DFT results

compound, space group, method, result
Sn4Te4SeS, P2/m, r²SCAN+rVV10, average distance from Se to its 6 nearest neighbors 2.949 Å; average distance from S to its 6 nearest neighbors 2.915 Å
Ca3 Cl3 S1 Se2 Tl3, "Cm, monoclinic", r²SCAN+rVV10, average distance from Se to its 6 nearest neighbors 2.975 Å; average distance from S to its 6 nearest neighbors 2.886 Å
Ac1 Na1 Pb2 S2 Se2, "Imm2, orthorhombic", DFT (r2SCAN), average distance from Se to its 6 nearest neighbors 3.075 Å
La6 P2 S3 Se1, "C2, monoclinic", DFT (r2SCAN), average distance from Se to its 6 nearest neighbors 3.055 Å; average distance from S to its 6 nearest neighbors 2.992 Å
Cd2 Mg2 S1 Se3, "Imm2, orthorhombic", hybrid DFT (HSE06), average distance from Se to its 6 nearest neighbors 2.778 Å
Hf2TeSeS8, P-1, r²SCAN+D3(BJ), average distance from Se to its 6 nearest neighbors 2.525 Å
Pb6 Se5, "C2/m, monoclinic", DFT (r2SCAN), average distance from Se to its 6 nearest neighbors 3.064 Å
Ge2 La6 S1 Se3, "C2, monoclinic", DFT (r2SCAN), average distance from Se to its 6 nearest neighbors 3.099 Å; average distance from S to its 6 nearest neighbors 3.046 Å
Ca2Sn4SeS5, Cmmm, DFT (PBEsol), average distance from Se to its 6 nearest neighbors 2.892 Å
Sc6 Se1 Si2 Te3, "C2, monoclinic", DFT (r2SCAN), average distance from Se to its 6 nearest neighbors 2.838 Å; average distance from Te to its 6 nearest neighbors 2.945 Å
Ge1 S1 Se2 Sn2, "Cm, monoclinic", DFT (PBEsol), average distance from Se to its 6 nearest neighbors 2.903 Å; average distance from S to its 6 nearest neighbors 2.869 Å
Bi4 S1 Sc6 Se1, "C2/m, monoclinic", DFT (r2SCAN), average distance from Se to its 6 nearest neighbors 2.847 Å; average distance from S to its 6 nearest neighbors 2.738 Å
Al3 Se1 Te2, "C2/m, monoclinic", DFT (r2SCAN), average distance from Se to its 6 nearest neighbors 2.793 Å
Bi1 K2 Se4 Y1, "P2/m, monoclinic", DFT (r2SCAN), average distance from Se to its 6 nearest neighbors 3.118 Å
S1 Se3 Sr5 Te1, "Cm, monoclinic", DFT (r2SCAN), average distance from Se to its 6 nearest neighbors 3.156 Å; average distance from S to its 6 nearest neighbors 3.104 Å
Bi1 La1 Li2 S1 Se3, "Pm, monoclinic", DFT (r2SCAN), average distance from Se to its 6 nearest neighbors 2.953 Å; average distance from S to its 6 nearest neighbors 2.826 Å
Mg1 Pb1 S1 Se5 Sn4, "Pm, monoclinic", DFT (PBEsol), average distance from Se to its 6 nearest neighbors 2.964 Å; average distance from S to its 6 nearest neighbors 2.886 Å